DFT results

BaMn$_2$BiAs (space group I4mm, No. 107) by WC (remark: not the ground state) → net spin moment 0.86 μ_B/atom